Calculated properties

| Crystal | Symmetry | System | Method | Adsorption energy of intact H2S (r²SCAN) [eV] |
|---|---|---|---|---|
| MnPd5Cd4 | #10 | (001) face | DFT-r2SCAN | -0.38 |
| Mg5Rh2Pt4Sn | P4/mmm | (106) surface | DFT-r2SCAN | -0.76 |
| CoNi3 | #194 | (0001) face | DFT-r2SCAN | -0.54 |
| NiPb | P4/nmm | (001) surface | DFT-r2SCAN | -0.09 |
| breithauptite (nickel antimonide) | #194 | (20-21) face | DFT-r2SCAN | -0.43 |
| Mg3Rh2Pd2Bi | #129 | (001) face | DFT-r2SCAN | -0.14 |
| ordered PdSb0.5AsP0.5 | #13 | (100) face | DFT-r2SCAN | -0.27 |
| NiCuP6 | Pn-3 | (110) surface | DFT-r2SCAN | -0.61 |